PBE gives Ge2HfTiO6 in No. 25 an effective mass of electrons of 0.46 m_0.
PBE+U predicts that Pb2HfTiO6 in No. 225 has an effective mass of electrons of 0.27 m_0.
GLLB-SC predicts that InGaN2 in P3m1 (+1% uniaxial strain along [0001]) has an effective mass of electrons of 0.09 m_0.
PBE predicts that Mg2HgZnS4 in Cm has an effective mass of electrons of 0.18 m_0.
PBE gives In3GaP4 in No. 215 an effective mass of electrons of 0.05 m_0.
PBE predicts that Zr3Si5C8 in No. 81 (+1.5% (100) biaxial strain, out-of-plane dimension fixed) has an effective mass of electrons of 0.48 m_0.
PBEsol predicts that Sc3InN4 in No. 166 has an effective mass of electrons of 0.42 m_0.
PBEsol predicts that LaTeCl in No. 129 (uniaxially strained by -1.2% along [110]) has an effective mass of electrons of 0.39 m_0.
PBEsol predicts that In2GaAlO6 in No. 187 has an effective mass of electrons of 0.25 m_0.
SCAN predicts that Ga5P4As in No. 8 (remark: doubtful) has an effective mass of electrons of 0.30 m_0.
PBEsol predicts that La2LuScO6 in No. 6 has an effective mass of electrons of 0.64 m_0.
WC gives NaCl-type SrSe an effective mass of electrons of 0.35 m_0.
PBE gives Cd4Mg2SeS5 in No. 156 an effective mass of electrons of 0.16 m_0.
PBE gives SnZn3O4 in No. 8 an effective mass of electrons of 0.60 m_0.
r²SCAN+SOC predicts that KBiTi2O6 in Fm-3m (remark: doubtful) has an effective mass of electrons of 0.36 m_0.
PBE+D3(BJ) predicts that AlB6N7 in Fmm2 has an effective mass of electrons of 0.55 m_0.
PBE gives MgZrN2 in No. 46 an effective mass of electrons of 0.48 m_0.
r2SCAN gives Sc3In2N5 in No. 139 an effective mass of electrons of 0.34 m_0.
In the lab, WO3 (P21/c) shows an electron mass of 0.9 m_e (298 K, approximate value). PBEsol predicts that hexagonal WO3 in No. 191 has an effective mass of electrons of 0.25 m_0.
PBE+D3(BJ) gives Li6MgO4 in P63mc an effective mass of electrons of 0.57 m_0.
LDA gives In2GaYN4 in No. 6 (at 1.5 GPa) an effective mass of electrons of 0.12 m_0.
PBEsol gives SrCaO2 in No. 187 (uniaxially strained by +2% along [1-100]) (remark: doubtful) an effective mass of electrons of 0.74 m_0.
PBE predicts that LuAl3O6 in No. 146 (+2.25% (11-20) biaxial strain) has an effective mass of electrons of 0.35 m_0.
SCAN gives defect chalcopyrite CdAl2S4 in No. 82 an effective mass of electrons of 0.29 m_0.